{"formula": "Cu3AsS4", "sg": "I-42m", "case": "Co substituting for Cu (site 1 of 2), 1 in 15", "xc": "r2SCAN", "substitution energy [eV]": 0.8}
{"formula": "L12 Pd3Ti", "case": "Au atom occupying a Ti lattice site (Au_Ti), substituted fraction x = 1/8", "xc": "PBEsol", "remark": "doubtful", "substitution energy [eV]": 1.8}
{"formula": "MnGa2S4", "sg": "I-4", "case": "Sn substituting for Ga (site 1 of 2), 1 in 10", "xc": "LDA", "remark": "doubtful: it includes the strain energy of another functional's geometry", "substitution energy [eV]": 1.4}
{"formula": "As2Nb5P4Ta", "sg": "P1, #1", "case": "Zr atom occupying a Ta lattice site (Zr_Ta), substituted fraction x = 1/4", "xc": "r2SCAN+rVV10+SOC", "remark": "doubtful: it includes the strain energy of another functional's geometry", "substitution energy [eV]": -0.6}
{"formula": "IrNi3Si4Zr2", "sg": "P-4m2, #115", "case": "Hf atom occupying a Zr lattice site (Hf_Zr), substituted fraction x = 1/8", "xc": "PBEsol", "substitution energy [eV]": 0.4}
{"formula": "Co2Mo3RuSi3", "sg": "P3m1, #156", "case": "Ga atom occupying a Si lattice site (Ga_Si) (next to 3 Co, 3 Mo, 1 Ru and 3 Si), substituted fraction x = 1/12", "xc": "r2SCAN", "substitution energy [eV]": 0.5}
{"formula": "Fe4TaZn", "sg": "F-43m, #216", "case": "Zr atom occupying a Ta lattice site (Zr_Ta), substituted fraction x = 1/4", "xc": "GAM", "substitution energy [eV]": -0.4}
{"formula": "AgCuScY", "sg": "P4mm, #99", "case": "Li atom occupying a Cu lattice site (Li_Cu), substituted fraction x = 1/8", "xc": "r2SCAN", "substitution energy [eV]": 0.8}
{"formula": "Fe2Ga3Mn", "sg": "Cmmm, #65", "case": "Zn atom occupying a Fe lattice site (Zn_Fe), substituted fraction x = 1/12", "xc": "PBEsol", "substitution energy [eV]": 0.4}
{"formula": "P2Se", "sg": "P2_1/m, #11", "case": "Pb atom occupying a P lattice site (Pb_P) (next to 3 P), substituted fraction x = 1/16", "xc": "HSE06+D3(BJ)", "remark": "doubtful: it includes the strain energy of another functional's geometry", "substitution energy [eV]": 1.1}
{"formula": "W2S2SeTe", "sg": "P3m1", "case": "Po substituting for Te (site 1 of 2), 1 in 8", "xc": "HSE06", "remark": "doubtful: it includes the strain energy of another functional's geometry", "substitution energy [eV]": 0.7}
{"formula": "BaInPt2", "sg": "P6_3/mmc, #194", "case": "Sr atom occupying a Ba lattice site (Sr_Ba), substituted fraction x = 1/8", "xc": "r2SCAN+SOC", "substitution energy [eV]": 0.1}